First-principles data

With PBEsol+DMFT, we obtain for a vanadium-on-Pt substitution in PtSSe (R-3m, rhombohedral) (1 in 8) a largest lasting magnetic moment of any d shell in the paramagnetic regime of 2.701 μ_B and a largest instantaneous d-electron local moment of 3.005 μ_B.
Calculations on Ti8C4N3O (R-3m, rhombohedral) with PBEsol+DMFT yield a largest lasting magnetic moment of any d shell in the paramagnetic regime of 0.044 μ_B and a largest instantaneous d-electron local moment of 1.486 μ_B.
Calculations on Ni7Ta (Fm-3m, cubic) with PBEsol+DMFT yield a largest lasting magnetic moment of any d shell in the paramagnetic regime of 0.380 μ_B and a largest instantaneous d-electron local moment of 1.058 μ_B.
Calculations on Rh3CuCo4Hf8 (I4/mmm, tetragonal) with PBEsol+DMFT yield a largest lasting magnetic moment of any d shell in the paramagnetic regime of 0.502 μ_B, a largest instantaneous d-electron local moment of 1.498 μ_B and a mass enhancement factor of 1.437.
With PBEsol+DMFT, we obtain for IrNb (Pnma, orthorhombic) a largest lasting magnetic moment of any d shell in the paramagnetic regime of 0.090 μ_B, a largest instantaneous d-electron local moment of 1.715 μ_B and a mass enhancement factor of 1.074.
Calculations on the C_N defect (next to 3 Mg and 3 Ta) in MnTa3Mg4N8 (R-3m, rhombohedral) (1 in 16) with PBEsol+DMFT yield a largest lasting magnetic moment of any d shell in the paramagnetic regime of 4.578 μ_B and a largest instantaneous d-electron local moment of 4.626 μ_B.
Calculations on a neutral Co vacancy in SrCo2Ga2 (I4/mmm) (25-atom cell) with PBEsol+DMFT yield a largest lasting magnetic moment of any d shell in the paramagnetic regime of 0.227 μ_B and a largest instantaneous d-electron local moment of 1.409 μ_B.
Calculations on Ni5CuPt4Ir4 (P-1, triclinic) with PBEsol+DMFT yield a largest lasting magnetic moment of any d shell in the paramagnetic regime of 0.338 μ_B, a largest instantaneous d-electron local moment of 1.063 μ_B and a mass enhancement factor of 1.383.